Calculated properties

r2SCAN+U predicts that AlFeMgO4 [P4_122] has a zz component of the Al electric-field-gradient tensor in its principal axis system of -0.53 ×10²¹ V/m², an asymmetry parameter of the electric field gradient at Al of 0.21, an Al quadrupolar coupling constant CQ (absolute value) of 1.87 MHz and a highest pure quadrupole resonance frequency of aluminum of 0.555 MHz.

r²SCAN predicts that SnGaAg [Imm2] has a zz component of the Ga electric-field-gradient tensor in its principal axis system of 1.76 ×10²¹ V/m², an asymmetry parameter of the electric field gradient at Ga of 0.11, a Ga quadrupolar coupling constant CQ (absolute value) of 7.30 MHz, a highest pure quadrupole resonance frequency of gallium of 3.66 MHz, a zz component of the Sn electric-field-gradient tensor in its principal axis system of 4.95 ×10²¹ V/m² and an asymmetry parameter of the electric field gradient at Sn of 0.67.

r²SCAN predicts that Ga3Zn3Nb [R-3m] has a zz component of the Nb electric-field-gradient tensor in its principal axis system of -1.27 ×10²¹ V/m², an asymmetry parameter of the electric field gradient at Nb of 0.00, a Nb quadrupolar coupling constant CQ (absolute value) of 9.79 MHz, a highest pure quadrupole resonance frequency of niobium of 1.63 MHz, a zz component of the Zn electric-field-gradient tensor in its principal axis system of -8.20 ×10²¹ V/m² and an asymmetry parameter of the electric field gradient at Zn of 0.55.

r²SCAN gives CaLa2Ni4Al2 [C2/m] a zz component of the Ca electric-field-gradient tensor in its principal axis system of -3.77 ×10²¹ V/m², an asymmetry parameter of the electric field gradient at Ca of 0.17, a Ca quadrupolar coupling constant CQ (absolute value) of 3.72 MHz, a highest pure quadrupole resonance frequency of calcium of 0.796 MHz, a zz component of the La electric-field-gradient tensor in its principal axis system of 6.69 ×10²¹ V/m² and an asymmetry parameter of the electric field gradient at La of 0.18.

r2SCAN+rVV10 gives Rb4K3O2I3 [Immm] a zz component of the O electric-field-gradient tensor in its principal axis system of -0.99 ×10²¹ V/m², an asymmetry parameter of the electric field gradient at O of 0.33, an O quadrupolar coupling constant CQ (absolute value) of 0.614 MHz and a highest pure quadrupole resonance frequency of oxygen of 0.180 MHz.

r²SCAN gives AuPdNiMn [I-4m2] a zz component of the Mn electric-field-gradient tensor in its principal axis system of -0.58 ×10²¹ V/m², an asymmetry parameter of the electric field gradient at Mn of 0.00, a Mn quadrupolar coupling constant CQ (absolute value) of 4.61 MHz, a highest pure quadrupole resonance frequency of manganese of 1.38 MHz, a zz component of the Ni electric-field-gradient tensor in its principal axis system of 2.33 ×10²¹ V/m² and an asymmetry parameter of the electric field gradient at Ni of 0.00.

r²SCAN predicts that AgCu3La2Ge4 [P-4m2] has a zz component of the La electric-field-gradient tensor in its principal axis system of 3.83 ×10²¹ V/m², an asymmetry parameter of the electric field gradient at La of 0.04, a La quadrupolar coupling constant CQ (absolute value) of 19.1 MHz, a highest pure quadrupole resonance frequency of lanthanum of 4.09 MHz, a zz component of the Ag electric-field-gradient tensor in its principal axis system of -1.73 ×10²¹ V/m² and an asymmetry parameter of the electric field gradient at Ag of 0.00.

r2SCAN+rVV10 gives InRb4I5 [I4] a zz component of the Rb electric-field-gradient tensor in its principal axis system of -0.62 ×10²¹ V/m², an asymmetry parameter of the electric field gradient at Rb of 0.55, a Rb quadrupolar coupling constant CQ (absolute value) of 2.01 MHz, a highest pure quadrupole resonance frequency of rubidium of 1.06 MHz, a zz component of the In electric-field-gradient tensor in its principal axis system of -1.77 ×10²¹ V/m² and an asymmetry parameter of the electric field gradient at In of 0.00.

r²SCAN predicts that Rb7Au5H2 [Immm] has a zz component of the H electric-field-gradient tensor in its principal axis system of 1.25 ×10²¹ V/m², an asymmetry parameter of the electric field gradient at H of 0.06, a H quadrupolar coupling constant CQ (absolute value) of 0.087 MHz and a highest pure quadrupole resonance frequency of hydrogen of 0.066 MHz.

r2SCAN+rVV10 predicts that Sn3K2Br8 [C2/m] has a zz component of the K electric-field-gradient tensor in its principal axis system of -0.82 ×10²¹ V/m², an asymmetry parameter of the electric field gradient at K of 0.04, a K quadrupolar coupling constant CQ (absolute value) of 1.19 MHz and a highest pure quadrupole resonance frequency of potassium of 0.595 MHz.

r2SCAN+U gives SrPuB2O6 [R-3] a zz component of the Sr electric-field-gradient tensor in its principal axis system of -4.34 ×10²¹ V/m², an asymmetry parameter of the electric field gradient at Sr of 0.00, a Sr quadrupolar coupling constant CQ (absolute value) of 32.0 MHz, a highest pure quadrupole resonance frequency of strontium of 5.34 MHz, a zz component of the B electric-field-gradient tensor in its principal axis system of 2.64 ×10²¹ V/m² and an asymmetry parameter of the electric field gradient at B of 0.00.

r²SCAN gives Hg3YCs2F12 [R-3m] a zz component of the Cs electric-field-gradient tensor in its principal axis system of -0.14 ×10²¹ V/m², an asymmetry parameter of the electric field gradient at Cs of 0.00, a Cs quadrupolar coupling constant CQ (absolute value) of 0.012 MHz, a highest pure quadrupole resonance frequency of cesium of 0.002 MHz, a zz component of the Y electric-field-gradient tensor in its principal axis system of 3.83 ×10²¹ V/m² and an asymmetry parameter of the electric field gradient at Y of 0.00.